DFT results

| formula | symmetry | theory | result |
|---|---|---|---|
| RuSi3 | P6_3/mmc | r2SCAN, with independent particles | imaginary part of the film's refractive index at 193 nm 3.66; thin-film refractive index (n) at λ = 193 nm 1.51; thickness giving an optical density (OD) of 3 at a wavelength of 193 nm 29 nm |
| BaRu2Si2 | Fddd | r2SCAN, with independent particles | imaginary part of the film's refractive index at 193 nm 1.57; thin-film refractive index (n) at λ = 193 nm 1.81; thickness giving an optical density (OD) of 3 at a wavelength of 193 nm 68 nm |
| CaY4ReIr2AlH24 | P3m1 | r2SCAN with the gap of HSE06, with independent particles | imaginary part of the film's refractive index at 193 nm 1.31; thin-film refractive index (n) at λ = 193 nm 2.33 |
| Ba3Se4 | C2/m | r2SCAN+rVV10 with the gap of HSE06, with independent particles | imaginary part of the film's refractive index at 193 nm 1.52; thin-film refractive index (n) at λ = 193 nm 2.73 |
| FeW4B4 | Amm2 | r2SCAN, with independent particles | imaginary part of the film's refractive index at 193 nm 2.37; thin-film refractive index (n) at λ = 193 nm 2.22; thickness giving an optical density (OD) of 3 at a wavelength of 193 nm 44 nm |
| Sb2O3 | Pccn | r2SCAN+rVV10 with the gap of HSE06, with independent particles | imaginary part of the film's refractive index at 193 nm 1.32; thin-film refractive index (n) at λ = 193 nm 2.31 |
| Hg3As4O8 | P2/c | r2SCAN+rVV10 with the gap of HSE06, with independent particles | imaginary part of the film's refractive index at 193 nm 1.00; thin-film refractive index (n) at λ = 193 nm 2.15 |
| Nb3CN | Fddd | r2SCAN, with independent particles | imaginary part of the film's refractive index at 193 nm 2.03; thin-film refractive index (n) at λ = 193 nm 1.99 |
| ZnCaOSe | R3m | r2SCAN with the gap of HSE06, with independent particles | imaginary part of the film's refractive index at 193 nm 1.38; thin-film refractive index (n) at λ = 193 nm 2.28 |
| ReHfSi | P-62m | r2SCAN, with independent particles | imaginary part of the film's refractive index at 193 nm 2.06; thin-film refractive index (n) at λ = 193 nm 1.98; thickness giving an optical density (OD) of 3 at a wavelength of 193 nm 51 nm |
| NbCuO3 | C2/m | r2SCAN+U with the gap of HSE06, with independent particles | imaginary part of the film's refractive index at 193 nm 1.26; thin-film refractive index (n) at λ = 193 nm 2.05 |
| RuBa2H6 | Fm-3m | r2SCAN with the gap of HSE06, with independent particles | imaginary part of the film's refractive index at 193 nm 1.19; thin-film refractive index (n) at λ = 193 nm 2.40 |
| monoclinic aluminium niobate | - | r2SCAN with the gap of HSE06, with independent particles | imaginary part of the film's refractive index at 193 nm 0.88; thin-film refractive index (n) at λ = 193 nm 2.77 |
| La3MgH4 | P4/mmm | r2SCAN, with independent particles | imaginary part of the film's refractive index at 193 nm 1.47; thin-film refractive index (n) at λ = 193 nm 1.28 |
| double perovskite NbAlCa2O6 | - | r2SCAN with the gap of HSE06, with independent particles | imaginary part of the film's refractive index at 193 nm 1.54; thin-film refractive index (n) at λ = 193 nm 2.07 |
| Y2Os3Ge5 | C2/c | r2SCAN, with independent particles | imaginary part of the film's refractive index at 193 nm 2.48; thin-film refractive index (n) at λ = 193 nm 2.15; thickness giving an optical density (OD) of 3 at a wavelength of 193 nm 42 nm |